## a free-standing (010) film of 7 cation layers cut from monoclinic (P21/c) HfO2, bare
r2SCAN+rVV10 results
remark: not checked against measurements
surface energy (mean of both faces): 1.82 J/m²
energy with respect to the bulk monoclinic (P21/c) phase: 428.7 meV per cation
vacuum-level difference ΔE_vac between the two sides (absolute value): 0.00 eV